{"compound": "gaseous FeO2", "system": "name: iron dioxide", "method": "ωB97M-V//ωB97X-D3(BJ)", "remark": "not checked against measurements; unsure, as CCSD(T) disagrees; a ground state's spin is unsure; spin-contaminated; lacks the spin-orbit correction", "AIE (cation rearranges) [eV]": 9.14}
{"compound": "step HBr* + O* → OH* + Br* on the (110) facet of W", "method": "RPBE//rev-vdW-DF2", "remark": "not checked against measurements", "energy of reaction with all species adsorbed separately [eV]": -1.05}
{"compound": "the gas-phase reaction [AlCl2(NMe2)]2 → 2 AlCl2(NMe2)", "method": "CCSD(T)//PBE0-D3(BJ)", "remark": "not checked against measurements", "enthalpy change of dissociation at 298 K [kJ/mol]": 275.3}
{"compound": "a 5-atom Ag cluster on Ru(0001), with a quarter layer of O in hcp hollows (2×2)", "system": "lowest form found, unreacted with the surface", "method": "r2SCAN+rVV10", "remark": "this method missed its lab check; a larger cell may hold a lower, longer shape; the slab's magnetism may be an artefact", "island binding energy per atom with respect to well-separated adatoms (> 0 if bound) [eV]": 0.19, "ΔE for detaching one adatom to infinite separation on the surface [eV]": 0.25, "energy per atom above the bulk-metal reference [eV]": 0.40, "energy released per atom on forming the adsorbed cluster from free gas-phase atoms (positive if exothermic) [eV]": 2.77, "fragmentation energy into adsorbed clusters of 3 and 2 atoms [eV]": 0.16}
{"compound": "[Pb(NO3)(H2O)4]⁺(aq)", "system": "roughly square pyramidal, singlet, ligand bound by 1 O; ligand, in any protonation state: nitrate", "method": "B3LYP-D4/C-PCM with 12 explicit outer waters", "mean length of the bonds between Pb and ligand O [angstrom]": 2.471, "⟨r(Pb–OH2)⟩ [angstrom]": 2.613, "number of hydrogen bonds donated to outer-sphere water molecules": 7, "count of accepted hydrogen bonds from outer-sphere water": 5}
{"compound": "Σ43 (335)[1-10] symmetric tilt grain boundary in CsCl-type RhAl", "method": "DFT (r2SCAN)", "r_void,max (void center to nearest nucleus) [angstrom]": 2.21}
{"compound": "W monomer on bare MgO(100)", "method": "r2SCAN+rVV10", "nearest O neighbor distance in the transition-state geometry of the most favorable hop [angstrom]": 2.87, "elevation above the unadsorbed surface's outermost atom at the activated state of the easiest hop [angstrom]": 2.50, "Bader charge at the transition state of the lowest-barrier hop [e]": -0.07, "magnitude of the Hirshfeld atomic spin population N↑ − N↓ of the adatom at the easiest hop's saddle point [μ_B]": 5.44}
{"compound": "the reaction SiI2N(C(CH3)(NCH(CH3)2))(CH(CH3)2)* → iPr-amd* + SiI2* on Si-terminated CoSi2(111)", "system": "iPr-amd: N,N'-diisopropylacetamidinate", "method": "r2SCAN+rVV10//rev-vdW-DF2", "remark": "the same calculation in rev-vdW-DF2 missed its lab check", "ETS − EIS, with the adsorbed reactant as initial state [eV]": 0.79}
{"compound": "low-cristobalite SiO2(101) (single-silanol coverage: 4.9 nm⁻²)", "system": "band of the bend of OH bonded to Si (mixed with the motion of the slab's own bonds; Si-O stretch of OH bonded to Si; 2 modes per cell) at the reacting site before the step O-H* + GaMe3 → O-GaMe2* + CH4, cell area 1.6 nm²", "method": "DFT (PBEsol)", "remark": "not checked against measurements; rough, from few k-points", "IIR per cell (in-plane, x + y) [km/mol]": 110}
{"compound": "Ba/Mo co-substituted Pca2₁ HfO2 (Ba on 6.25% of cation sites, Mo on 6.25% of cation sites)", "system": "fully relaxed, one Hf28Ba2Mo2O64 special quasirandom structure (SQS), single-domain, x_1 along the long axis and x_3 along P, with P referenced to fluorite", "method": "DFT (PBEsol)", "remark": "not checked against measurements", "stress-form piezoelectric constant (e33) [C/m²]": -2.06, "stress-form piezoelectric constant (e31) [C/m²]": -3.14, "stress-form piezoelectric constant (e32) [C/m²]": -1.76, "stress-form piezoelectric constant (e15) [C/m²]": -0.31, "stress-form piezoelectric constant (e24) [C/m²]": 0.69}
{"compound": "perovskite SrTiO3 with 1 Al_Ti and 1 Ta_Ti substitutions in 4 formula units", "system": "lowest-energy configuration found, relaxed to zero stress, space group P4/m", "method": "r2SCAN+rVV10", "remark": "not checked against measurements", "effective CN of Ta atoms": 6, "maximum deviation of tantalum from its ideal crystallographic position [angstrom]": 0.00, "average bond length at the Al sites [angstrom]": 1.925, "shortest Al bond length [angstrom]": 1.919, "effective CN of Al atoms": 6, "maximum deviation of aluminum from its ideal crystallographic position [angstrom]": 0.00}
{"compound": "amorphous InGaZnO4 of low density (4.75 g/cm³)", "system": "O atom (bonded to 2 Ga and 1 Zn; 3.38 Å from the defect) at an O vacancy holding one H (charge +1; as H on metal; the missing O was bonded to 3 In; nearest metals In at 2.0 Å, In at 2.2 Å, In at 2.3 Å, Ga at 3.2 Å and Zn at 3.6 Å)", "method": "DFT (r2SCAN)", "remark": "such values missed their lab check; a learned potential made the glass", "¹⁷O C_Q [MHz]": 5.68, "EFG tensor asymmetry": 0.33}
{"compound": "an extra Li atom in amorphous Si4O5N2", "system": "charge +1, mean over cells", "method": "HSE06 on r2SCAN geometries", "remark": "not checked against measurements; a learned potential made the glass", "migration barrier over 10 Å from the lowest-energy site [eV]": 0.68}
{"compound": "bare α-Al2O3 (0001) substrate", "system": "surface Al atom (bonded to 5 O; 0.7 Å below the adsorbate-free surface's top heavy atom) beside reacted SiF2 (split into Si (on O) and 2 × F (on Al)), coverage = 0.73/nm2", "method": "r2SCAN ΔSCF on r2SCAN+rVV10 geometries", "remark": "its lab check passed, but had no case like this; other products may be lower", "Al 2p3/2 relative binding energy (substrate line set to zero) [eV]": 0.07, "initial-state component of the Al 2p3/2 binding energy shift with respect to the substrate line [eV]": -0.12, "final-state relaxation term in BE(Al 2p3/2) − BE(substrate Al 2p3/2) [eV]": 0.19}
{"compound": "(100) silicon with a 2×1 dimer reconstruction and every dimer atom singly H-terminated", "system": "etch step (*Si)2(*SiH)SiH + HCl(g) → (*Si)(*SiH)SiHCl + *SiH (HCl breaking the Si-Si back bond; biaxially strained by +2%), 1.23 nm² surface cell", "method": "r2SCAN+rVV10", "remark": "not checked against measurements", "E_ads of the reactant (negative if bound) [eV]": -0.20, "reaction energy from separated reactants to product [eV]": -0.32}
{"compound": "CH3CCH2 adsorbed on Si-terminated C49-TiSi2(021) (axes a < c < b)", "method": "rev-vdW-DF2", "shortest C–Ti bond length between adsorbate and surface [angstrom]": 2.53, "shortest C–Si bond length between adsorbate and surface [angstrom]": 1.89, "longest C-H bond length in the adsorbate [angstrom]": 1.10, "largest C-C bond length inside the adsorbate [angstrom]": 1.51}
{"compound": "the reaction AlCl2* + CuCl* → AlCl3* + Cu* on Al-terminated θ-CuAl2(001)", "method": "harmonic transition-state theory on rev-vdW-DF2", "remark": "this method missed its lab check on barriers", "log10 of the forward reaction rate per site in s⁻¹ at unit coverages and 200 °C": 8.8, "log10 of the forward reaction rate per site in s⁻¹ at unit coverages and 300 °C": 9.5, "log10 of the forward reaction rate per site in s⁻¹ at unit coverages and 400 °C": 10.0}
{"compound": "the aqueous cleavage of the Si-C bond of Si(CH3)2(OH)-CH3 (a cluster model of a low-k organosilicate) by water", "system": "3 further explicit waters, in pure water, dissociative path", "method": "ωB97M-V/SMD//B3LYP-D4", "remark": "this method missed its lab check; no saddle was found, so a constrained structure stands in for it", "electronic energy of the second transition state relative to the separated reactants (Si-O forms and 3 H transfers) [kJ/mol]": 89.9}
{"compound": "gas-phase reaction SiCl3(CH2CH2CH3) + Si(OH)(NH2)3 → Si(NH2)3(OSiCl2(CH2CH2CH3)) + HCl", "system": "second reactant: a molecular model of a silanol on nitride; surface modeled: silicon nitride", "method": "ωB97X-D3(BJ)", "reaction entropy change ΔS at 298 K and a pressure of 1 bar [J/(mol K)]": -38.9, "zero-point energy correction to the reaction enthalpy [kJ/mol]": -9.1}
{"compound": "reaction Si3H8* → SiH3SiHSiH3* + H* on Ru/Si-terminated CsCl-type RuSi(110) precovered with 1.2 dmbd per nm²", "system": "1.7 nm² cell, dmbd: 2,3-dimethylbutadiene", "method": "RPBE//rev-vdW-DF2", "remark": "the surface itself rearranges; the clean surface was searched harder than the layer; the clean surface's cell may differ in width", "transition-state energy relative to that on the clean surface, both referenced to the gas phase [eV]": 0.45}
{"compound": "layer of CH3O adsorbed on the molybdenum/silicon-terminated (110) face of tetragonal-phase MoSi2", "system": "surface cell area 1.25 nm²", "method": "rev-vdW-DF2", "remark": "not checked against measurements", "ΔEf per adsorbate at θ = 0.8 nm⁻² (ref. CH4(g), H2O(g), H2(g)) [eV]": 0.20, "ΔEf per adsorbate at θ = 2.4 nm⁻² (ref. CH4(g), H2O(g), H2(g)) [eV]": 0.23, "ΔEf per adsorbate at θ = 4.0 nm⁻² (ref. CH4(g), H2O(g), H2(g)) [eV]": 0.28, "ΔEf per adsorbate at θ = 5.6 nm⁻² (ref. CH4(g), H2O(g), H2(g)) [eV]": 0.33, "ΔEf per adsorbate at θ = 6.4 nm⁻² (ref. CH4(g), H2O(g), H2(g)) [eV]": 0.37, "ΔEf per adsorbate at θ = 7.2 nm⁻² (ref. CH4(g), H2O(g), H2(g)) [eV]": 0.40}
{"compound": "amorphous gallium zinc oxide with an atomic Ga:Zn ratio of 5:1", "system": "O atom (bonded to 2 Ga and 1 Zn; 2.94 Å from the defect) at an O vacancy holding two H (charge +2; as one H on metal and a hydroxyl; the missing O was bonded to 3 Ga; nearest metals Ga at 1.8 Å, Ga at 1.9 Å, Ga at 2.2 Å, Ga at 3.4 Å and Ga at 3.7 Å)", "method": "HSE06 on r2SCAN geometries", "remark": "such values missed their lab check; a learned potential made the glass", "¹⁷O C_Q [MHz]": 6.13}
{"compound": "amorphous In-Ga oxide (In:Ga = 1:5)", "system": "Ga atom (bonded to 4 O; 3.08 Å from the defect) at interstitial H (charge +1; as a hydroxyl; nearest metals Ga at 2.5 Å, Ga at 2.5 Å, Ga at 2.7 Å, Ga at 2.8 Å and Ga at 3.1 Å)", "method": "LAK on r2SCAN geometries", "remark": "such values missed their lab check; a learned potential made the glass", "nuclear quadrupole coupling constant C_Q of ⁷¹Ga [MHz]": -15.7}
{"compound": "appearance of Cl⁺ from gaseous MoCl2Br2 under electron impact (co-products: MoClBr2 + 2 e⁻)", "method": "B2GP-PLYP-D3(BJ)//ωB97X-D3(BJ)", "remark": "not checked against measurements", "thermochemical threshold Eth(0 K) [eV]": 16.44}